First-principles data

## trigonal Al1 Bi1 O6 Te1 [P312]
AMSET without the carriers' screening of phonons (r2SCAN's bands fitted to HSE06's, with spin-orbit coupling) results
electron mobility at 900 K (AMSET): 3 cm² V⁻¹ s⁻¹
(S²σ)_max (n-type, T = 900 K, AMSET): 2.4 μW/(cm K²)
thermoelectric power from AMSET for 10¹⁹ electrons/cm³ at 900 K: -406 μV K⁻¹
zT_max (n-type, 900 K, assumed κ_lat): 0.18
electron mobility μ_e at 900 K along the second-highest-mobility axis (AMSET): 2 cm² V⁻¹ s⁻¹
1/τ_POP (electrons, pure crystal, 900 K): 745.3 per ps

## tetragonal Mo1 O6 Sc2 [P42/mnm]
AMSET without the carriers' screening of phonons (r2SCAN's bands fitted to HSE06's, with spin-orbit coupling) results
electron mobility at 900 K (AMSET): 1 cm² V⁻¹ s⁻¹
(S²σ)_max (n-type, T = 900 K, AMSET): 2.1 μW/(cm K²)
thermoelectric power from AMSET for 10¹⁹ electrons/cm³ at 900 K: -563 μV K⁻¹
zT_max (n-type, 900 K, assumed κ_lat): 0.18
electron mobility μ_e at 900 K along the second-highest-mobility axis (AMSET): 0.0 cm² V⁻¹ s⁻¹
1/τ_POP (electrons, pure crystal, 900 K): 699.4 per ps

## byströmite (MgSb2O6)
AMSET without the carriers' screening of phonons (r2SCAN's bands fitted to HSE06's, with spin-orbit coupling) results
electron mobility at 900 K (AMSET): 17 cm² V⁻¹ s⁻¹
(S²σ)_max (n-type, T = 900 K, AMSET): 2.6 μW/(cm K²)
thermoelectric power from AMSET for 10¹⁹ electrons/cm³ at 900 K: -268 μV K⁻¹
zT_max (n-type, 900 K, assumed κ_lat): 0.19
electron mobility μ_e at 900 K along the second-highest-mobility axis (AMSET): 16 cm² V⁻¹ s⁻¹
1/τ_POP (electrons, pure crystal, 900 K): 292.8 per ps

## triclinic Bi3 O12 Sb1 W2 [P1]
AMSET without the carriers' screening of phonons (r2SCAN's bands fitted to HSE06's, with spin-orbit coupling) results
electron mobility at 900 K (AMSET): 1 cm² V⁻¹ s⁻¹
(S²σ)_max (n-type, T = 900 K, AMSET): 2.5 μW/(cm K²)
thermoelectric power from AMSET for 10¹⁹ electrons/cm³ at 900 K: -467 μV K⁻¹
zT_max (n-type, 900 K, assumed κ_lat): 0.19
electron mobility μ_e at 900 K along the second-highest-mobility axis (AMSET): 2 cm² V⁻¹ s⁻¹
1/τ_POP (electrons, pure crystal, 900 K): 993.4 per ps